Simulation summary

Calculations on TlAlH4 (I4/mcm) (+4.5% biaxial strain in the (001) plane) with PBE yield a harmonic mean of the directional hole effective masses of 0.407 m0, an E_strained − E_unstrained of 8.086 meV atom⁻¹ and a mean biaxial stress (tension positive) of 2.343 GPa. With revPBE+D3(BJ), we obtain for orthorhombic Ge2N2O (Cmc2_1) (ε_biax = -1% in the (010) plane) a harmonic mean of the directional hole effective masses of 1.786 m0, an E_strained − E_unstrained of 1.693 meV atom⁻¹ and a mean biaxial stress (tension positive) of -2.007 GPa. Calculations on Al2SeS (R3m) with PBE+D3 yield a harmonic mean of the directional hole effective masses of 0.573 m0. With GFN1-xTB (tight binding), we obtain for trigonal WMo2S6 (P3m1) (-2% uniaxial deformation along [11-20]) (remark: doubtful: it relaxed to a cell whose proportions differ from the given one's by over 8%) a harmonic mean of the directional hole effective masses of 0.804 m0, an E_strained − E_unstrained of 3.599 meV atom⁻¹ and a uniaxial stress σ (positive in tension) of -3.424 GPa. Calculations on trigonal Sc2InGaO6 (P-3m1) (ε_biax = +0.8% in the (0001) plane) with rev-vdW-DF2 yield a harmonic mean of the directional hole effective masses of 0.679 m0. With r²SCAN, we obtain for monoclinic HgZn5S4Se2 (Cm) (ε_biax = +1.5% in the (001) plane) a harmonic mean of the directional hole effective masses of 0.436 m0, an E_strained − E_unstrained of 4.045 meV atom⁻¹ and a mean biaxial stress (tension positive) of 1.965 GPa. Calculations on rhombohedral NaLiNb2O6 (R3) (under an applied pressure of 6 GPa) with PBE yield a harmonic mean of the directional hole effective masses of 2.474 m0. With r²SCAN+rVV10, we obtain for monoclinic SnPtS4 (P2/m) a harmonic mean of the directional hole effective masses of 0.860 m0. With rev-vdW-DF2, we obtain for hexagonal SiC (P6_3/mmc) (lattice parameters set to GeC values) (remark: doubtful) a harmonic mean of the directional hole effective masses of 0.480 m0. Measurements on unstrained SiC (6H, P63mc) find a hole mass of 1 m_e. Calculations on hexagonal BiBr3 (P6_322) (ε_biax = -4.5% in the (0001) plane) with r²SCAN+D3(BJ) yield a harmonic mean of the directional hole effective masses of 1.752 m0, an E_strained − E_unstrained of 18.47 meV atom⁻¹ and a mean biaxial stress (tension positive) of -2.086 GPa. With LAK, we obtain for GeSnO3 (Amm2) a harmonic mean of the directional hole effective masses of 1.570 m0. With PBE, we obtain for rhombohedral Na2PtO6 (R-3) (under an applied pressure of 6 GPa) (remark: doubtful) a harmonic mean of the directional hole effective masses of 2.261 m0.